Q: What does r2SCAN give for an O atom (bonded to 1 In and 3 Zn; to 2 In and 3 Zn without the defect; 3.66 Å from the defect) at an O vacancy (charge +2; the missing O was bonded to 1 In, 1 Ga and 1 Zn; nearest metals Ga at 2.0 Å, Zn at 2.1 Å, In at 2.3 Å, Ga at 2.6 Å and Ga at 3.3 Å) in low-density a-InGaZnO4 (ρ = 5.53 g/cm³) (remark: not checked against measurements; a learned potential made the glass; includes a lasting rearrangement of the glass; without the cell's charged background, about 0.2 eV higher per unit of positive charge; with the core hole its sign may differ)?
A: The initial-state O 1s core-level binding energy shift relative to the O average in the defect-free film is 0.67 eV and the defect-induced initial-state shift in the O 1s binding energy of the same atom is 0.45 eV.